Calculated properties

rhodium(III) oxide hydroxide [Pmn2<sub>1</sub>, no. 31]; optB86b-vdW; V/N: 8.3 Å^3/atom
Hf2PTe2 [P-3m1]; r2SCAN+rVV10; theoretical E<sub>g</sub>: 0.00 eV
K2S2 [P-62m]; r2SCAN+rVV10; V/N: 29.8 Å^3/atom
In<sub>2</sub>Rh<sub>3</sub>La [P6/mmm, no. 191]; DFT-r2SCAN; net magnetization: 0.00 μB/atom
CoLi<sub>3</sub>O<sub>4</sub> [Cmmm, no. 65]; r2SCAN+U; maximum local magnetic moment: 1.38 μ_B; saturation magnetisation μ_0M_s: 0.00 T; energy gain of the FM state over the most stable alternative spin configuration: -13 meV per magnetic atom
TiFe2Ir [F-43m]; DFT-r2SCAN; ΔH<sub>f</sub>: -0.43 eV/atom
LuMn2Te5 [P4/nmm]; DFT-r2SCAN; mass density: 6.16 g cm⁻³; ΔE vs. competing phases: 34 meV/atom; cohesion energy: 3.52 eV/atom; D(E<sub>F</sub>): 0.10 per eV per atom
NaGd(SO<sub>4</sub>)<sub>2</sub>·H<sub>2</sub>O [P3<sub>2</sub>21, no. 154]; r2SCAN+rVV10 (remark: the magnetic order is undecided); net magnetization: 0.47 μB/atom